Q: What does optB86b-vdW give for MoPdGeSi (Pmn21)?
A: The density of electronic states g(E) within roughly 0.2 eV on either side of the Fermi level is 0.727 states/eV per atom.

Q: What does rVV10 give for HfSnSe2Te2 (Pm)?
A: The density of electronic states g(E) within roughly 0.2 eV on either side of the Fermi level is 0.306 states/eV per atom, the G_Hill is 11.03 GPa, the Young's modulus (Voigt–Reuss–Hill average) is 29.09 GPa and the Hill-averaged Poisson ratio is 0.318.

Task: estimate the DFT-r2SCAN result for BaHgIn3 (I-4m2).
Answer: density of electronic states g(E) within roughly 0.2 eV on either side of the Fermi level 0.382 states/eV per atom, G_Hill 12.53 GPa, Young's modulus (Voigt–Reuss–Hill average) 34.01 GPa, elastic stiffness c11 55.26 GPa, elastic stiffness c12 23.98 GPa and elastic stiffness c13 35.38 GPa

Task: estimate the DFT (LDA) result for Ca2Co3Au intermetallic (R-3m).
Answer: density of electronic states g(E) within roughly 0.2 eV on either side of the Fermi level 0.956 states/eV per atom, spin polarization around the Fermi energy -42.07 % and largest atomic spin magnetic moment 1.157 μB

Q: What does DFT (LDA) give for Li2RhGa (F-43m)?
A: The density of electronic states g(E) within roughly 0.2 eV on either side of the Fermi level is 0.332 states/eV per atom and the mean magnitude of the group velocity on the Fermi surface is 7.686 10⁵ m/s.

Q: What does DFT-HSE06 give for Ta4Nb3 (P6/mmm) (-2.4% biaxial strain in the (0001) plane)?
A: The density of electronic states g(E) within roughly 0.2 eV on either side of the Fermi level is 0.700 states/eV per atom, the strain energy is 20.09 meV/atom and the average of the two in-plane principal stresses (tension taken as positive) is -7.725 GPa.

Q: What does rSCAN give for VIr3 intermetallic (Pm-3m) (uniaxial strain ε = -1.5% along [001])?
A: The density of electronic states g(E) within roughly 0.2 eV on either side of the Fermi level is 0.478 states/eV per atom and the mean magnitude of the group velocity on the Fermi surface is 5.215 10⁵ m/s.

Q: What does DFT-r2SCAN give for Si2CGe (P-4m2) (-1% uniaxial strain along [100])?
A: The density of electronic states g(E) within roughly 0.2 eV on either side of the Fermi level is 0.047 states/eV per atom, the strain energy is 1.105 meV/atom and the σ (uniaxial, tension positive) is -2.163 GPa.